SevenNet-l3i5+D3(BJ) (machine-learned potential) run on tetragonal HgClI [No. 115] (remark: doubtful: it relaxed to a cell whose proportions differ from the given one's by over 8%) finished: formation energy = -0.61 eV/atom
DFT-PBEsol run on rhombohedral Li2SbNbO6 [No. 148], uniaxial [11-20] strain of +2%, laterally clamped (remark: doubtful) finished: mean electron effective mass = 0.71 m_e
DFT-r2SCAN run on cubic Mg4SnSiO8 [No. 216] finished: calculated band gap = 3.96 eV
AM05 run on tetragonal ZrO2 (zirconium oxide) [No. 137] finished: calculated band gap = 4.00 eV; vs experimental value: band gap 5.8 eV (tetragonal)